DFT results

Calculations on In2O3 (Ia-3) with Bi on 6.25% of the In sites (1.9×10²¹ cm⁻³) (periodic array of neutral dopants, site beside 6 O, at the undoped r2SCAN lattice, a competing form, moved to the site beside 6 O, site symmetry 2) with DFT (r2SCAN) (remark: not checked against measurements) yield an energy relative to the favored configuration with site symmetry -3 of 0.01 eV, a mean radius R1 of the first coordination shell of Bi of 2.316 angstrom, a distance from Bi to its closest neighboring atom of 2.255 angstrom, a longest bond length around Bi of 2.363 angstrom and a shift of Bi away from its nominal lattice site of 0.02 angstrom.